Calculated properties

Sc₆CrIr₅ [Immm, no. 71], P = 1.5 GPa; r2SCAN meta-GGA; maximum first-shell Ir–neighbour separation r_max: 2.811 angstrom; relative volume change: -0.918 %
WMoIrCu [Pmm2, no. 25]; r2SCAN meta-GGA; maximum first-shell Ir–neighbour separation r_max: 2.839 angstrom
Hf2Ir3Ni3 [Pmmm], +1.5% biaxial strain in the (010) plane; r2SCAN meta-GGA; maximum first-shell Ir–neighbour separation r_max: 2.758 angstrom; out-of-plane strain ε⊥ for the (010) orientation: -1.430 %
Hf₂TiIrO₈ [C2/m, no. 12], (001)-plane biaxial strain: -4.5%; r2SCAN meta-GGA; maximum first-shell Ir–neighbour separation r_max: 2.027 angstrom; out-of-plane strain ε⊥ for the (001) orientation: 5.760 %
IrGa₂O₆ [Pnnm, no. 58], +2% [100] uniaxial strain; r2SCAN meta-GGA; maximum first-shell Ir–neighbour separation r_max: 1.953 angstrom; mean transverse strain ε_trans: -0.417 %
Ba₃IrO₆ [C2/m, no. 12], (010)-plane biaxial strain: +2.4%; HSE06 hybrid DFT; maximum first-shell Ir–neighbour separation r_max: 1.949 angstrom; out-of-plane strain ε⊥ for the (010) orientation: -2.313 %